First-principles data

MgTa2Pd9 (space group P4/mmm), neutral N interstitial, 24-atom cell, from the pure elements by LDA (remark: doubtful: it includes the strain energy of another functional's geometry) => ΔE_f 0.17 eV